- (101) surface of α-cristobalite SiO₂ with 4.9 Q³ silanols per nm², reaction O-Zr(NEtMe)3* + NH2 → O-Zr(NEtMe)2(NMeCHMe)* + NH3 (hydrogen abstraction by a radical; following O-H* + Zr(NEtMe)4 → O-Zr(NEtMe)3* + HNEtMe; the grafted Zr is bonded to one O and one OH of the surface), 1.63 nm² surface cell: r2SCAN+rVV10 difference in surface-normal dipole per cell, reacted surface without any gaseous product minus the step's starting surface (positive towards the vacuum) -0.13 e Å